Formula; Symmetry; experimental value; Functional; Remark; Result
stannite CuZn2GaSe4; I-42m; -; AMSET (on HSE06's bands); -; "μe in the photodiode 646.5 cm2/V·s; μh (photodiode) 52.5 cm2/V·s"
Zn8Sr3; #71; -; DFT (r2SCAN); -; average volume per atom 22.8 Å³/atom
MgSm6Ge2S14; #143; -; DFT (r2SCAN); without LO-TO splitting; highest Γ-point phonon frequency 437 cm^-1
In2Rh2Ba3; #57; -; r²SCAN+rVV10, for the best-conducting or the mean polarisation; above a zero of ε1 at 4.82 eV that is too damped to count; lowest plasmon energy for the most conductive or the average polarisation 9.59 eV
ZnNdCsTe3; #63; -; r²SCAN+rVV10; 4f moments left out; magnetic moment 0.00 μ_B/atom
Cd5OS4; I-4m2; -; hybrid DFT (HSE06); -; computed bandgap energy 1.80 eV
Ag2MgCa6; #71; -; DFT (r2SCAN); -; "spin polarization of the current (negative for minority spin) 0.00 %; minimum plasma energy ħω_p over all directions 2.44 eV; plasma frequency maximized over polarization directions 3.12 eV; resistivity–MFP product 23.2 10⁻¹⁶ Ω m²; product of bulk resistivity and mean free path along the most favourable axis 19.3 10⁻¹⁶ Ω m²; worst-axis ρλ product 27.3 10⁻¹⁶ Ω m²"
Cu6GdO8Cl; #225; -; r²SCAN+U; -; B0 151 GPa
TaAgSr2O6; #11; -; G0W0 with the Wannier-Mott model (from r²SCAN); estimated for the indirect exciton, with the direct one at 1.31 eV, and with the binding by the Wannier-Mott model; computed optical band gap (G0W0-BSE) 1.14 eV
VGaO4; #82; -; DFT (r2SCAN); -; magnetic moment 0.00 μ_B/atom
ZrHf5N3; #12; -; DFT (r2SCAN); -; computed bandgap energy 0.00 eV
CaGa2H2; P-3m1; -; hybrid DFT (HSE06); -; computed bandgap energy 0.00 eV
smithsonite (ZnCO3); R-3c; -; DFT (r2SCAN); -; magnetic moment 0.00 μ_B/atom
Cu2SrGeSe4; #40; -; DFT (r2SCAN); -; static εr 12.2
Rb2P2S6; Immm; -; hybrid DFT (HSE06); -; "Nv*K* for holes (HSE06) 4.9; smallest principal hole effective mass (HSE06) 0.58 m_0; maximum effective mass of holes over all directions with the HSE06 hybrid functional 10.76 m_0; smallest HSE06-calculated vertical energy distance from the hole band to the next band near the VB edge 0.14 eV; assured Nv*K* for holes (HSE06) 4.2; assured valence-band density of states effective mass at the HSE06 level 2.86 m_0"
(301)-oriented InBiSe surface; #62; -; r²SCAN+rVV10; perhaps lowered by a distortion; specific surface energy 0.57 J m-2
AlCa3Sb3; #62; band gap = 0.65 eV; hybrid DFT (HSE06); -; computed bandgap energy 0.80 eV
ordered Ga0.25Al0.75; #221; -; r²SCAN+rVV10; -; average volume per atom 16.1 Å³/atom
Li4GeO4; Cmcm; -; r²SCAN, quasi-harmonic to first order; -; "average linear CTE at room temperature (r2SCAN) 14.5 10⁻⁶/K; mean linear CTE (300–1000 K, r2SCAN) 18.4 10⁻⁶/K; average Grüneisen parameter at room temperature (r2SCAN) 1.22; r2SCAN thermal pressure coefficient at room temperature 3.69 MPa/K"
Ga6Ir7Y4; #229; -; DFT (r2SCAN); -; E_f -0.84 eV per atom
Ta3InO9; #11; -; DFT (r2SCAN); -; B0 127 GPa
GaSiTe; #166; -; r²SCAN+D4; -; "lowest zone-center optical phonon frequency 43 cm^-1; highest optical phonon frequency for q → 0 including the nonanalytic term 464 cm^-1; highest principal value of the static permittivity tensor ε(0) 11.91"
(211)-oriented Ti5GeSi2 surface; #140; -; DFT (r2SCAN); -; specific surface energy 2.15 J m-2
CoGe2; Cmce; -; DFT (r2SCAN); -; "spin polarization of the current (negative for minority spin) 0.00 %; minimum plasma energy ħω_p over all directions 1.67 eV; plasma frequency maximized over polarization directions 4.33 eV; resistivity–MFP product 18.8 10⁻¹⁶ Ω m²; product of bulk resistivity and mean free path along the most favourable axis 13.6 10⁻¹⁶ Ω m²; worst-axis ρλ product 63.6 10⁻¹⁶ Ω m²"
Ga3MnMg2; #63; -; DFT (r2SCAN); -; "shear elastic modulus 42 GPa; elastic modulus 103 GPa"
(010)-oriented ordered Mg0.75Zn0.25S surface; #31; -; DFT (r2SCAN); -; specific surface energy 0.55 J m-2
CuIn5Te8; P-42m; -; phonons at Γ and the response to a field (r²SCAN+rVV10); -; "ε_static as supplied to AMSET 13.0; effective polar phonon energy 17 meV"
(10-11)-oriented AlLu3 surface; #194; -; DFT (r2SCAN); -; specific surface energy 1.32 J m-2
Al4Fe8Y; #139; -; phonons alone in PBEsol, with the spins held in order, at 300 K; -; "electronic mean free path ℓ (300 K, phonon scattering only) 3.0 nm; phonon-limited electrical resistivity at room temperature 66.89 μΩ·cm"
(001)-oriented GaZn2Hf surface; #123; -; r²SCAN+rVV10; -; specific surface energy 1.92 J m-2
RhTaSi; #62; -; DFT (r2SCAN); -; room-temperature resistivity 55.3 μΩ·cm
ZnCd5O6; #12; -; DFT (r2SCAN); -; "mass density 8.02 g/cm^3; energy above the convex hull of competing phases 43 meV per atom; cohesion energy 3.27 eV per atom"